Computed values

the gas-phase ligand exchange PtCl2(CO)2 + AlI3 → PtClI(CO)2 + AlClI2 was studied in ωB97X-D3(BJ), where its Pt-Cl distance (reacting bond in the first reactant) equals 2.28 Å, its Pt-Cl Mayer bond order (reacting bond in the first reactant) equals 0.81, its Hirshfeld charge on the Pt in the first reactant equals 0.33 e, its Al-I distance (reacting bond in the second reactant) equals 2.43 Å, its Al-I Mayer bond order (reacting bond in the second reactant) equals 1.29 and its Hirshfeld charge on the Al in the second reactant equals 0.35 e.
Within ωB97X-D3(BJ), the transition structure for forming PtCl(CO)2 and SiH3Cl from PtCl2(CO)2 and SiH3 by gas-phase abstraction (on the doublet surface) is found to have a Pt-Cl distance (breaking bond) of 2.48 Å, a Pt-Cl Mayer bond order (breaking bond) of 0.52, a Si-Cl distance (forming bond) of 2.62 Å and a Si-Cl Mayer bond order (forming bond) of 0.35.
Within ωB97X-D3(BJ), the activated complex of the gas-phase reaction in which Si2H6 silylates PtCl2(CO)2 to yield Pt(SiH3)Cl(CO)2 and SiH3Cl (singlet channel, step 2 out of 2) is found to have a Pt-Cl distance (bond that the reaction breaks) of 2.57 Å, a Pt-Cl Mayer bond order (bond that the reaction breaks) of 0.27, a Si-Si distance (bond that the reaction breaks) of 3.33 Å, a Si-Si Mayer bond order (bond that the reaction breaks) of 0.11, a Pt-Si distance (bond that the reaction forms) of 2.36 Å and a Pt-Si Mayer bond order (bond that the reaction forms) of 0.85.
gaseous PtCl2(CO)2 (name: dicarbonyldichloroplatinum) was studied in ωB97X-D3(BJ), where its Pt-Cl distance (center to ligand) equals 2.282 Å, its Pt-C distance (center to ligand) equals 1.904 Å, its C-Pt-C angle equals 98 degrees, its smallest C-Pt-Cl angle equals 85 degrees, its largest C-Pt-Cl angle equals 177 degrees and its Cl-Pt-Cl angle equals 92 degrees.
the vapor-phase abstraction reaction of PtCl2(CO)2 with hydrogen atoms producing PtCl(CO)2 and HCl was studied in ωB97X-D3(BJ), where its Pt-Cl distance (reacting bond in the first reactant) equals 2.28 Å, its Pt-Cl Mayer bond order (reacting bond in the first reactant) equals 0.81 and its Hirshfeld charge on the Pt in the first reactant equals 0.33 e.
gaseous PtCl4 was studied in PBE0-D3(BJ), where its Pt-Cl distance (centre to ligand) equals 2.220 Å, its intrinsic atomic orbital charge on the central Pt equals 0.98 e and its Bader charge on the central Pt equals 0.99 e.
the transition state of the gas-phase abstraction PtCl2(CO)2 + SiCl3 → PtCl(CO)2 + SiCl4 (doublet path) was studied in ωB97X-D3(BJ), where its Pt-Cl distance (breaking bond) equals 2.50 Å, its Pt-Cl Mayer bond order (breaking bond) equals 0.49, its Si-Cl distance (forming bond) equals 2.46 Å and its Si-Cl Mayer bond order (forming bond) equals 0.53.
the gas-phase protolysis Pt(CH3)2(CO)2 + HCl → Pt(CH3)Cl(CO)2 + CH4 was studied in ωB97X-D3(BJ), where its Pt-Cl distance (new bond in the first product) equals 2.30 Å, its Pt-Cl Mayer bond order (new bond in the first product) equals 0.77, its Hirshfeld charge on the Pt in the first product equals 0.30 e, its H-C distance (new bond in the second product) equals 1.10 Å and its H-C Mayer bond order (new bond in the second product) equals 1.00.
Within ωB97X-D3(BJ), the transition structure for forming PtCl(CO)2 and CH3Cl from PtCl2(CO)2 and CH3 by gas-phase abstraction (on the doublet surface) is found to have a Pt-Cl distance (breaking bond) of 2.42 Å, a Pt-Cl Mayer bond order (breaking bond) of 0.61, a C-Cl distance (forming bond) of 2.23 Å and a C-Cl Mayer bond order (forming bond) of 0.35.
an intermediate complex in the gas-phase conversion of PtCl2(CO)2 and SiH2Cl2 into Pt(SiHCl2)Cl(CO)2 and HCl (S = 0, its only reacting bonds being the original Pt–Cl and the newly formed Pt–Si) was studied in ωB97X-D3(BJ), where its Pt-Cl distance (bond that the reaction breaks) equals 2.31 Å, its Pt-Cl Mayer bond order (bond that the reaction breaks) equals 0.74, its H-Si distance (bond that the reaction breaks) equals 2.62 Å, its H-Si Mayer bond order (bond that the reaction breaks) equals 0.06, its Pt-Si distance (bond that the reaction forms) equals 2.33 Å and its Pt-Si Mayer bond order (bond that the reaction forms) equals 0.78.